crystal	space group	case	functional	surface energy γ [J m⁻²]
A15 Mo₃Ir(310) surface	-	-	r2SCAN	3.03
Sc₃Ni₂Al₄(11-21) surface	P-6, #174	no spin	r2SCAN	1.65